Simulation summary

[HSEsol] Sr₄GeSe₅ (I4, No. 79): lowest ω_opt(Γ) (< 0 if imaginary) = 30.24 cm⁻¹
[HISS] SnPbTe₂ (R3m, No. 160), uniaxial strain ∥ [11̄00]: +2.4%: lowest ω_opt(Γ) (< 0 if imaginary) = 38.28 cm⁻¹